Calculated properties

crystal, functional, vertical offset of Nb above the highest atoms of the clean substrate [Å], Nb displacement from the ideal lattice site [Å], minimum Nb–Co interatomic distance [Å], minimum Nb–Al interatomic distance [Å], Bader charge on Nb [e], largest atomic displacement in the host lattice [Å]
Nb in place of one Al atom 4.1 Å below the Al/Co-terminated CoAl(110) surface, rev-vdW-DF2, -4.08, 0.04, 2.46, 2.87, 0.94, 0.09